Simulation summary

With LC-ωPBE-D3(BJ)/SMD//B3LYP-D4, we obtain for the aqueous cleavage of the Si-N bond of Si(NHSiH3)2(NH2)-NH2 (a cluster model of silicon nitride) by water (helped by NH3) (3 further explicit waters, etchant at 1 mol/L, associative path) (remark: this method missed its lab check; in ωB97M-V/SMD it lies below a neighboring minimum, so is no barrier from that side) a Gibbs energy of the second transition state relative to the separated reactants (2 H transfers, 25 °C) of 61.1 kJ/mol and a Gibbs energy of the third transition state relative to the separated reactants (Si-N breaks, 25 °C) of 9.9 kJ/mol.

With rev-vdW-DF2, we obtain for an ordered monolayer of the carboxylic acid C12H24O2 (R-COOH → RCOO* + ½ H2, R = undecyl) on bare W(110) (4.04 molecules per nm², 2 per cell) (remark: not checked against measurements; a carboxylate has bent over, and binds through its carbon too) a reaction energy per molecule (from the uncoated surface and the gas, negative if favourable) of -2.96 eV and a reaction energy per area (from the uncoated surface and the gas, negative if favourable) of -12.0 eV/nm².